DFT results

Q: What does HSE06 ΔSCF on r²SCAN+rVV10 geometries give for a C atom (in C2H6N; bonded to 3 H and N; one of 2 alike) of the adsorbed product of the step Ti(NMe2)4 → Ti(NMe2)3* + NMe2* on clean (110) surface of GaAs (at a coverage of 0.74/nm²) (remark: not checked against measurements; the product may have lower forms)?
A: The shift of the C 1s binding energy relative to C bonded to 3 H and N in gaseous Ti(NMe2)4, mean over 8 alike atoms is -0.85 eV.

Q: What does LAK on r²SCAN geometries give for an O atom (bonded to 3 In and 1 Zn; 2.82 Å from the defect) at an O vacancy (charge 0; the missing O was bonded to 3 In and 1 Ga; nearest metals Ga at 1.5 Å, In at 2.2 Å, In at 2.2 Å, In at 2.8 Å and In at 3.6 Å) in amorphous 10:1:1 indium-gallium-zinc oxide (remark: such values missed their lab check; a learned potential made the glass; the structure isn't a minimum in HSE06; includes a lasting rearrangement of the glass)?
A: The ¹⁷O QCC (C_Q) is -1.07 MHz.

Task: estimate the r²SCAN+rVV10 result for hydroxylated wurtzite ZnO(0001) (5.6 bridging OH per nm²) with adsorbed XeF2 (coverage 0.92 per nm², reacted: split into Xe (unbound) and 2 × F (on Zn), 2 Xe-F bonds opened) (remark: not checked against measurements; the slab has an unscreened polarization field; other products may be lower).
Answer: adsorption energy with surface reaction, referenced to the gas-phase molecule (exothermic negative) -3.04 eV

Task: estimate the r²SCAN ΔSCF on r²SCAN+rVV10 geometries result for a Cl atom (in Cl2MoO; bonded to Mo) of reacted MoOCl4 (split into Cl2MoO (on Rh) and 2 × Cl (on Rh)) on bare Rh(111) (coverage 1.01 per nm²) (remark: not checked against measurements; other products may be lower).
Answer: BE(Cl 2p3/2) + Φ(adsorbate-free surface) − BE(Cl 2p3/2, Cl bonded to Mo in MoOCl4 gas) -2.46 eV, Cl 2p3/2 BE shift, initial-state part (adsorbate-free surface WF added, reference: Cl bonded to Mo in gas-phase MoOCl4) -0.42 eV and Cl 2p3/2 BE shift due to final-state effects, referenced to Cl bound to Mo in MoOCl4 vapor (WF of the adsorbate-free surface added to the BE) -2.04 eV

Task: estimate the TASK on r²SCAN geometries result for substitutionally I-doped w-CdS (P6_3mc), I on 6.25% of the S sites, 1.2×10²¹ cm⁻³ (without spin-orbit coupling, r2SCAN+rVV10 cell size and shape kept as before doping, periodically spaced neutral dopants) (remark: not checked against measurements).
Answer: free electrons per dopant 1

Task: estimate the r²SCAN+rVV10 result for a bilayer of H-MoSTe (S-Mo-Te from the bottom) in AbA AcA stacking (stacking written from the bottom layer up, anion sites capitalized) (remark: not checked against measurements; rough, as the gap is nearly or fully closed).
Answer: energy measured from that of the AbA BaB registry 78.87 meV per unit cell, interlayer distance between facing atomic planes 3.885 Å and electrostatic potential offset between vacuum plateaus (top minus bottom) 2612.7 mV

Task: estimate the r²SCAN+rVV10 result for the reaction Si(SiH3)4(g) → Si(SiH3)3* + SiH3* (dissociative adsorption; the two halves go to facing atoms of two dimer rows) at whichever two nearby dimer atoms give the lowest path (bare Si and bare Si) on bare Si(001)-2×1 surface (A = 2.36 nm² per surface cell) (remark: other bonds change too).
Answer: zero-point correction to ΔE_rxn, from the separated reactants to the product 0.02 eV

Task: estimate the PBEsol ΔSCF on r²SCAN+rVV10 geometries result for an N atom (bonded to 2 N) of intact adsorbed benzotriazole on Ge(100)-p(2×2) (clean, buckled dimers) (at a coverage of 0.78/nm²) (remark: its lab check passed, but had no case like this; less sure, as electrons probably drifted into a level that the hole pulls down).
Answer: N 1s core-level binding energy (CLBE, from the surface's pre-adsorption vacuum level, aligned to one measured peak) 405.10 eV